Task: estimate the DFT-HSE06 result for the point defect V_As[0] (site 2 of 3) in La2RuPt3As4 [P-4m2, no. 115] (30-atom cell, chemical potentials of the pure elements) (remark: doubtful: it includes the strain energy of another functional's geometry).
Answer: formation energy 0.93 eV

Q: What does DFT-PBEsol give for Fe5Co6Al [Immm, no. 71]?
A: The magnetic moment per atom is 1.91 μB/atom.

Q: What does HISS give for the (0001) Ca2RuZn6 surface [P-3m1, no. 164] (5.8 Å thick)?
A: The theoretical electronic band gap is 0.00 eV.

Q: What does mBEEF give for the point defect Ir_Cu in hexagonal delafossite YCuO2 (12.5% Ir substitution)?
A: The cell spin magnetic moment is 2 Bohr magnetons and the largest local magnetic moment (spin contribution) is 1.521 Bohr magnetons.

Task: estimate the MACE-MPA-0 (machine-learned potential) result for the point defect Se_Sn[0] (site 2 of 2) in Pb4Sn2Se5Te [P3m1, no. 156] (36-atom cell, chemical potentials of the pure elements).
Answer: formation energy 1.40 eV

Task: estimate the DFT-PBEsol result for the point defect V_Cd[0] in Na6CdGe2 [C2/m, no. 12] (36-atom cell, chemical potentials of the pure elements).
Answer: formation energy 1.09 eV

Q: What does DFT-r2SCAN give for the point defect Co_Ge in hexagonal-diamond Ge (substitution level 1/48)?
A: The theoretical largest gap near EF is 0.256 eV and the theoretical E_gap (HOMO-LUMO) is 0.000 eV.

Q: What does DFT-r2SCAN give for Ag3Cu [P-6m2, no. 187]?
A: The mean atomic volume is 16.0 Å^3/atom.

Task: estimate the DFT (LDA) result for the (100) WZnAl2 surface [I-4m2, no. 119] (5.5 Å thick).
Answer: electronic DOS in a window of about ±0.2 eV centered on the Fermi energy 0.897 states/eV per atom

Q: What does HISS give for a sheet of WMoSSe3 [P21/m] (1 layer) (remark: doubtful)?
A: The ionization energy is 6.07 eV.

Task: estimate the DFT-PBEsol result for the point defect S_O (next to 1 Ga and 2 Ta) in GaTaO4 [Cmmm, no. 65] (substitution level 1/16).
Answer: ΔE_sub 4.08 eV

Task: estimate the HISS result for the (010) surface of Hf2NiGeSi [C2/m] (7.7 Å film).
Answer: theoretical electronic band gap 0.00 eV

Task: estimate the DFT (LDA) result for RuRh2Co [P4/mmm, no. 123].
Answer: electronic DOS in a window of about ±0.2 eV centered on the Fermi energy 1.257 states/eV per atom, mean Fermi velocity ⟨vF⟩ 3.880 10⁵ m/s, spin polarisation of the electronic states near the Fermi level -13.30 % and largest local magnetic moment (spin contribution) 1.396 Bohr magnetons

Q: What does BEEF-vdW give for the (010) HfZrCoSi2 surface [C2/m, no. 12] (7.7 Å thick)?
A: The workfunction is 4.45 eV.

Task: estimate the PET-OMat-S (machine-learned potential) result for a neutral Ta vacancy (next to 4 Mo and 10 Ta) in Ta3Mo [P4/nmm] (32-atom cell, Ta-rich).
Answer: formation energy 3.79 eV

Q: What does HISS give for the (100) In5N2P2Sb surface [I-4m2, no. 119] (5.9 Å thick)?
A: The theoretical electronic band gap is 0.00 eV.

Q: What does r2SCAN+D3(BJ) give for Li2IrBr4Cl2 [P-1, no. 2]?
A: The electronic DOS in a window of about ±0.4 eV centered on the Fermi energy is 0.640 states/eV per atom and the enthalpy of mixing ΔH_mix from the R-3 end members Li2IrCl6 and Li2IrBr6 is 0.908 meV atom⁻¹.

Q: What does DFT-HSE06 give for a (101) surface slab of Sc3PdGa2 (t_film ≈ 9 Å, surface ∥ parent {310}_cubic, outermost Ga → In)?
A: The workfunction is 3.45 eV.

Q: What does DFT-r2SCAN give for the point defect N_S (site 2 of 4) in SrB2S4 [Cc, no. 9] (substitution level 1/24) (remark: doubtful: a control may not isolate what it is meant to, or may not be quite as described)?
A: The largest local magnetic moment (spin contribution) is 0.423 Bohr magnetons.

Task: estimate the DFT-PBEsol result for Mg8Zn2S8TeSe [Cm, no. 8].
Answer: avg. distance from Se to its 4 NNs 2.485 angstrom and avg. distance from Te to its 4 NNs 2.622 angstrom

Task: estimate the DFT-PBEsol result for Hf2WTiC4 [R3m].
Answer: bulk elastic modulus 285 GPa

Q: What does MACE-MPA-0 (machine-learned potential) give for Ti2CoAl [R3m, no. 160] (remark: doubtful: it relaxed to a cell whose proportions differ from the given one's by over 8%)?
A: The elastic modulus C11 is 151.2 GPa, the elastic modulus C12 is 74.90 GPa, the elastic modulus C13 is 90.35 GPa, the elastic modulus C33 is 170.0 GPa and the elastic modulus C44 is 18.74 GPa.

Task: estimate the DFT-PBEsol result for the point defect Ni_i[0] in MgNi6Ga8 [R-3, no. 148] (30-atom cell, chemical potentials of the pure elements).
Answer: formation energy -0.32 eV

Q: What does MACE-MPA-0 (machine-learned potential) give for the point defect Zr_Ti in TiNbCo6 [Fm-3m, no. 225] (substitution level 1/4)?
A: The ΔE_sub is 0.50 eV.

Task: estimate the DFT-r2SCAN result for Ba6PtAu2P [R3].
Answer: electronic DOS in a window of about ±0.4 eV centered on the Fermi energy 0.738 states/eV per atom

Q: What does DFT-r2SCAN give for the point defect V_Ir[0] in Zr4IrGa [I422, no. 97] (24-atom cell, chemical potentials of the pure elements)?
A: The formation energy is 2.80 eV.

Q: What does MACE-MPA-0 (machine-learned potential) give for the point defect Al_Ga in Ti4GaSn [P-6m2, no. 187] (substitution level 1/6)?
A: The ΔE_sub is 0.26 eV.

Task: estimate the DFT-r2SCAN result for Cs2Ru4AsP3 [Amm2, no. 38].
Answer: formation energy from the elements -0.69 eV atom⁻¹

Task: estimate the PBEsol+D3 result for a two-dimensional crystal of CdSn2I6 [C2/m, no. 12] (thickness of 2 layers).
Answer: theoretical electronic band gap 1.76 eV

Task: estimate the DFT-r2SCAN result for SrMg5Pd2 [Immm].
Answer: electronic DOS in a window of about ±0.2 eV centered on the Fermi energy 0.491 states/eV per atom

Task: estimate the DFT-HSE06 result for the (010) InGaAs2 surface [Pmc2_1, no. 26] (7.2 Å thick).
Answer: theoretical min. direct gap 1.674 eV
Measurements on Ga0.5In0.5As (alloy, F-43m) find a band gap of 0.72 eV (polycrystal, 300 K, direct, n = 5e16 to 2.5e18 cm-3, photoconductivity).

Task: estimate the DFT-HSE06 result for the point defect B_Hg in zinc-blende HgSe (12.5% B substitution) (remark: doubtful).
Answer: theoretical largest gap near EF 0.415 eV
Experimentally, undoped HgSe (F-43m) has a band gap of 0.0 eV (zero-gap material).